Simulation summary

- Pd4AsN7 in R3: SCAN (remark: doubtful: it includes the strain energy of another functional's geometry) ΔH_mix relative to PdN2 (Pa-3) and PdAs2 (Pa-3) 121.2 meV atom⁻¹